Calculated properties

* Na2Ni3O4 [Immm]: HSE06 theoretical VBM–CBM gap 2.71 eV
* HfCd [P4/nmm]: vdW-DF2 theoretical VBM–CBM gap 0.00 eV
* B3AlSb4 [Amm2]: B3LYP (remark: doubtful) theoretical VBM–CBM gap 1.29 eV
* ZrIrAl [P-62m], in the unit cell of ZrIrSn: PBEsol theoretical VBM–CBM gap 0.00 eV
* BaCaScTiO6 [F-43m]: r2SCAN theoretical VBM–CBM gap 0.00 eV
* Ti2ZnGa3 [Cmmm], -1.5% uniaxial deformation along [100], cell otherwise fixed: HISS theoretical VBM–CBM gap 0.00 eV
* Hg3Zn2S5 [R3m], +1% biaxial strain parallel to (11-20): r2SCAN theoretical VBM–CBM gap 0.28 eV
* Ir2PtNi [Pmm2]: HSE06 theoretical VBM–CBM gap 0.00 eV
* Sn3HfSSe7 [Cm], +1% uniaxial deformation along [010], cell otherwise fixed: GW (G0W0 from r2SCAN) theoretical VBM–CBM gap 0.62 eV
* Zr4N3 [C2/m]: PBEsol theoretical VBM–CBM gap 0.00 eV
* C17H15NO4 [P1]: TM theoretical VBM–CBM gap 2.37 eV
* Ga2Sc3N5 [C2/m]: GW (G0W0 from PBE) theoretical VBM–CBM gap 2.09 eV